Computed values

| Compound | Symmetry | Functional | Result |
|---|---|---|---|
| Zr4Co3Ni | Pmm2 | r²SCAN | E_f -0.3 eV atom⁻¹ |
| CsCe2S4 | Pnma | r2SCAN+rVV10 | 5p-projected electron count per Cs site in the occupied bands 6.0; occupied Cs 5p band center relative to the Fermi level -8.06 eV; 5d-projected electron count per Ce site in the occupied bands 1.9; 4f-projected electron count per Ce site in the occupied bands 1.1; occupied Ce 4f band center relative to the Fermi level -0.88 eV; 3p-projected electron count per S site in the occupied bands 4.7 |
| CaGaSi | P63/mmc | r²SCAN | plasma energy 3.61 eV; root-mean-square Fermi velocity 5.24 ×10⁵ m/s; product of resistivity and mean free path 20.6 ×10⁻¹⁶ Ω m²; minimum plasma frequency 3.52 eV; maximum plasma energy ħω_p 3.66 eV; ρλ product along the best axis 19.5 ×10⁻¹⁶ Ω m² |
| NiCu2Zn2 | Cmmm | r²SCAN | plasma energy 7.35 eV; root-mean-square Fermi velocity 10.1 ×10⁵ m/s; product of resistivity and mean free path 9.55 ×10⁻¹⁶ Ω m²; minimum plasma frequency 6.83 eV; maximum plasma energy ħω_p 8.15 eV; ρλ product along the best axis 8.38 ×10⁻¹⁶ Ω m² |